Computed values

With LDA, we obtain for Ta2Sn2S7Se [P3m1] a formation energy of -0.77 eV/atom.

With r2SCAN, we obtain for Co7Al [Fm-3m] (remark: doubtful: it includes the strain energy of another functional's geometry) a formation energy of -0.08 eV/atom.

Calculations on Al3CoNi [P3m1] with LDA yield a formation energy of -0.59 eV/atom.

With LDA, we obtain for HfFe2Ge [Fm-3m] a formation energy of -0.51 eV/atom.

Calculations on Zn2SiTe4 [I-42m] with BLYP (remark: doubtful: it includes the strain energy of another functional's geometry) yield a formation energy of -0.29 eV/atom.

Calculations on Tl2TaSBr5 [I4mm] with LDA (remark: doubtful: it includes the strain energy of another functional's geometry) yield a formation energy of -1.03 eV/atom.

With WC, we obtain for Cd2Zn2S3Se [R3m] (remark: doubtful: it includes the strain energy of another functional's geometry) a formation energy of -0.67 eV/atom.

Calculations on Nb2Ta4Mo3 [P-3m1] with r2SCAN yield a formation energy of -0.09 eV/atom.

With PBEsol, we obtain for NiTiSb2O8 [Cmmm] a formation energy of -1.79 eV/atom.

With PBEsol, we obtain for ordered HgGeSb1.5P0.5 [C2] a formation energy of 0.09 eV/atom.

With LDA, we obtain for SrZrFe4Ge4 [C2/m] (remark: doubtful: it includes the strain energy of another functional's geometry) a formation energy of -0.36 eV/atom.

With SevenNet-0+D3(BJ) (machine-learned potential), we obtain for Cs2Ca2H2Cl3F [Cmcm] a formation energy of -1.98 eV/atom.

With PET-MAD-S 1.6 (machine-learned potential), we obtain for Pd5AuBi [P4/mmm] a formation energy of -0.12 eV/atom.

With PBEsol, we obtain for TiIr4Al3 [P4/mmm] a formation energy of -0.94 eV/atom.

With MACE-MPA-0 (machine-learned potential), we obtain for Th2ZrO6 [P-3m1] a formation energy of -3.82 eV/atom.

With SCAN, we obtain for CoNi [P-3m1] (remark: doubtful: it includes the strain energy of another functional's geometry) a formation energy of -0.02 eV/atom.

With r2SCAN+D3(BJ), we obtain for Sb3Te4 [R-3m] a formation energy of -0.06 eV/atom.

With AM05, we obtain for Co2PdSi2 [P4/mbm] (remark: doubtful: it includes the strain energy of another functional's geometry) a formation energy of -0.67 eV/atom.

Calculations on Ti4AuAsC2 [P-6m2] with MS1 yield a formation energy of -0.83 eV/atom.

With PET-OMat-S (machine-learned potential), we obtain for La3Cu [P4/mmm] a formation energy of -0.06 eV/atom.

Calculations on CaLaZn [I4mm] with RPA@r2SCAN (remark: doubtful: it includes the strain energy of another functional's geometry) yield a formation energy of -0.13 eV/atom.

Calculations on Cd3P2O8 [P-1] with HSE06 yield a formation energy of -1.92 eV/atom.

Calculations on In3Al2P4As [R3m] with SOGGA11 yield a formation energy of -0.38 eV/atom.

With r2SCAN, we obtain for Li2Ge2Te3 [C2/m] a formation energy of -0.43 eV/atom.

With r2SCAN+rVV10, we obtain for V4WC4N [R-3m] a formation energy of -0.57 eV/atom.

Calculations on Pt3Ni5Ge3Si5 [Cm] with LDA (remark: doubtful: it includes the strain energy of another functional's geometry) yield a formation energy of -0.56 eV/atom.

With r2SCAN+rVV10, we obtain for Fe4Pt3Pd [Pmmm] (remark: doubtful: it includes the strain energy of another functional's geometry) a formation energy of -0.29 eV/atom.

Measurements on Fe3C (Pnma) find a formation enthalpy of 25.1 kJ/mol (298 K). Calculations on Fe3C [R-3c] with PBEsol yield a formation energy of 0.01 eV/atom.

Calculations on MnFe3PtNi [Pmm2] with PET-OMat-S (machine-learned potential) yield a formation energy of -0.05 eV/atom.

Calculations on Cd6Rh2Pt [P-3m1] with SevenNet-0 (machine-learned potential) yield a formation energy of -0.12 eV/atom.

With HSE06, we obtain for NiCu5 [P2/m] (remark: doubtful: it includes the strain energy of another functional's geometry) a formation energy of 0.06 eV/atom.

Calculations on Ti3Mo5 [Pbam] with PET-MAD-S 1.6 (machine-learned potential) yield a formation energy of -0.07 eV/atom.